Calculated properties

Zn<sub>7</sub>Mg<sub>2</sub> in No. 166 by r²SCAN -> resistivity–mean free path product along the worst axis 18.0 ×10⁻¹⁶ Ω m²